Calculated properties

CCSD(T)//ωB97X-D3(BJ) predicts that the reaction RuBr₂(CO)₂(g) + e⁻ → RuBr₂(CO)(g) + CO⁺(g) + 2e⁻ (remark: not checked against measurements) has a thermochemical threshold energy at 0 K of 15.69 eV.
r2SCAN-D4//ωB97X-D3(BJ) gives H atom loss from gaseous AlH₃(thf) upon electron attachment to leave AlH₂(thf)⁻ as weakly associated fragments (thf: tetrahydrofuran) (remark: not checked against measurements) a thermochemical threshold energy at 0 K of 3.29 eV.
PBE0-D3(BJ)//ωB97X-D3(BJ) predicts that the gas-phase ion-pair formation e⁻ + HfMeCl3 → HfMeCl2⁺ + Cl⁻ + e⁻ (remark: not checked against measurements) has a thermochemical threshold energy at 0 K of 9.06 eV.
PBE0-D3(BJ)//ωB97X-D3(BJ) gives the CI⁺ + F + 2e⁻ channel in electron ionization of gaseous CFI a thermochemical threshold energy at 0 K of 13.62 eV.
r2SCAN-D4//ωB97X-D3(BJ) gives the gas-phase dissociative electron attachment e⁻ + AsO(OH) → AsO⁻ + OH (remark: not checked against measurements) a thermochemical threshold energy at 0 K of 2.43 eV.
PBE0-D3(BJ)//ωB97X-D3(BJ) predicts that the gas-phase dissociative ionization e⁻ + ZrF4(OMe2) → ZrF4⁺ + Me2O + 2 e⁻ (remark: not checked against measurements) has a thermochemical threshold energy at 0 K of 14.43 eV.
B2GP-PLYP-D3(BJ)//ωB97X-D3(BJ) gives the fragmentation of gaseous WO(OH)₂ into WO(OH) and OH⁻ upon electron capture (remark: not checked against measurements) a thermochemical threshold energy at 0 K of 3.67 eV.
CCSD(T)//ωB97X-D3(BJ) predicts that the gas-phase dissociative electron attachment e⁻ + TiMe → Ti + CH3⁻ (remark: not checked against measurements; a ground state's spin is unsure) has a thermochemical threshold energy at 0 K of 1.94 eV.
PBE0-D3(BJ)//ωB97X-D3(BJ) predicts that the GaCl₂(PH₃)⁺ + Cl + 2e⁻ channel in electron ionization of gaseous GaCl₃(PH₃) (remark: not checked against measurements) has a thermochemical threshold energy at 0 K of 11.00 eV.
PBE0-D3(BJ)//ωB97X-D3(BJ) gives the gas-phase dissociative ionization e⁻ + Cu(OiPr) → Cu⁺ + OiPr + 2 e⁻ (remark: not checked against measurements) a thermochemical threshold energy at 0 K of 10.40 eV.
PBE0-D3(BJ)//ωB97X-D3(BJ) gives electron-impact dissociative attachment of SbH₂(NCO) gas forming SbH(NCO) and H⁻ (remark: not checked against measurements) a thermochemical threshold energy at 0 K of 2.02 eV.
PBE0-D3(BJ)//ωB97X-D3(BJ) gives the gas-phase dissociative electron attachment e⁻ + PHMe2 → PMe2⁻ + H (remark: not checked against measurements) a thermochemical threshold energy at 0 K of 2.76 eV.
PBE0-D3(BJ)//ωB97X-D3(BJ) gives dissociative electron ionisation of isolated HfCl₃(OAc) (products: HfCl₃, rearranged OAc⁺, 2 e⁻) (remark: not checked against measurements) a thermochemical threshold energy at 0 K of 13.34 eV.
ωB97M-V//ωB97X-D3(BJ) gives the gas-phase ion-pair formation e⁻ + PH2(NHMe) → PH(NHMe)⁺ + H⁻ + e⁻ (remark: not checked against measurements) a thermochemical threshold energy at 0 K of 9.34 eV.
PBE0-D3(BJ)//ωB97X-D3(BJ) gives the gas-phase dissociative ionization e⁻ + AcOtBu → OtBu + CH3CO⁺ + 2 e⁻ (parent molecule: tert-butyl acetate) a thermochemical threshold energy at 0 K of 11.13 eV.
ωB97M-V//ωB97X-D3(BJ) predicts that the gas-phase dissociative ionization e⁻ + SiPh(OMe) → SiPh + OCH3⁺ (rearranged) + 2 e⁻ (remark: not checked against measurements) has a thermochemical threshold energy at 0 K of 11.88 eV.
r2SCAN-D4//ωB97X-D3(BJ) gives dissociative electron capture by gaseous Pt(PF₃)₄ to form the Pt(PF₃)₃⁻ anion and neutral PF₃ (remark: not checked against measurements) a thermochemical threshold energy at 0 K of -0.44 eV.
CCSD(T)//ωB97X-D3(BJ) predicts that the gas-phase dissociative ionization e⁻ + SiMe3(iPr) → SiMe2(iPr) + CH3⁺ + 2 e⁻ (remark: not checked against measurements) has a thermochemical threshold energy at 0 K of 13.75 eV.
PBE0-D3(BJ)//ωB97X-D3(BJ) predicts that the gas-phase ion-pair formation e⁻ + Se(SiMe3)F → Se(SiMe3)⁺ + F⁻ + e⁻ (remark: not checked against measurements) has a thermochemical threshold energy at 0 K of 8.39 eV.
r2SCAN-D4//ωB97X-D3(BJ) predicts that the gas-phase dissociative ionization e⁻ + InMe2(acac) → InMe2 + acac⁺ (rearranged) + 2 e⁻ (acac: acetylacetonato) (remark: not checked against measurements) has a thermochemical threshold energy at 0 K of 12.43 eV.
B2GP-PLYP-D3(BJ)//ωB97X-D3(BJ) gives the gas-phase ion-pair formation e⁻ + PH2(OEt) → PH2⁻ + OEt⁺ (rearranged) + e⁻ (remark: not checked against measurements) a thermochemical threshold energy at 0 K of 8.52 eV.
CCSD(T)//ωB97X-D3(BJ) gives the gas-phase dissociative electron attachment e⁻ + ZnMe(nBu) → ZnMe + nBu⁻ (remark: not checked against measurements) a thermochemical threshold energy at 0 K of 3.08 eV.
ωB97M-V//ωB97X-D3(BJ) predicts that the gas-phase ion-pair formation e⁻ + SiFClBr → SiClBr⁺ + F⁻ + e⁻ (remark: not checked against measurements) has a thermochemical threshold energy at 0 K of 10.59 eV.
r2SCAN-D4//ωB97X-D3(BJ) gives the gas-phase dissociative electron attachment e⁻ + SnEtCl → SnCl + C2H5⁻ (remark: not checked against measurements) a thermochemical threshold energy at 0 K of 2.38 eV.
PBE0-D3(BJ)//ωB97X-D3(BJ) gives the gas-phase dissociative electron attachment e⁻ + ScMe2(OH) → ScMe2⁻ + OH (remark: not checked against measurements) a thermochemical threshold energy at 0 K of 4.67 eV.
PBE0-D3(BJ)//ωB97X-D3(BJ) gives the gas-phase dissociative ionization e⁻ + ZnCpEt → ZnCp + C2H5⁺ + 2 e⁻ (remark: not checked against measurements) a thermochemical threshold energy at 0 K of 10.86 eV.
r2SCAN-D4//ωB97X-D3(BJ) gives e + Pt(PF₃)₃ → PF₃ + Pt(PF₃)₂+ + 2e (dissociative ionization, gas phase) (remark: not checked against measurements) a thermochemical threshold energy at 0 K of 10.20 eV.
B2GP-PLYP-D3(BJ)//ωB97X-D3(BJ) predicts that the gas-phase dissociative electron attachment e⁻ + CFCl2I → CCl2I⁻ + F (remark: not checked against measurements) has a thermochemical threshold energy at 0 K of 2.19 eV.
r2SCAN-D4//ωB97X-D3(BJ) predicts that the gas-phase dissociative ionization e⁻ + OsMe4 → OsMe3⁺ + CH3 + 2 e⁻ (remark: not checked against measurements) has a thermochemical threshold energy at 0 K of 9.84 eV.
PBE0-D3(BJ)//ωB97X-D3(BJ) predicts that the gas-phase ion-pair formation e⁻ + InMe(dmp) → In(dmp)⁺ + CH3⁻ + e⁻ (dmp: 3-dimethylaminopropyl) (remark: not checked against measurements) has a thermochemical threshold energy at 0 K of 7.52 eV.
ωB97M-V//ωB97X-D3(BJ) gives the gas-phase dissociative electron attachment e⁻ + TeEtF → TeF + C2H5⁻ (remark: not checked against measurements) a thermochemical threshold energy at 0 K of 2.45 eV.
PBE0-D3(BJ)//ωB97X-D3(BJ) predicts that the reaction SiH₃(OH)(g) + e⁻ → SiH₃(g) + OH⁺(g) + 2e⁻ (remark: not checked against measurements) has a thermochemical threshold energy at 0 K of 17.96 eV.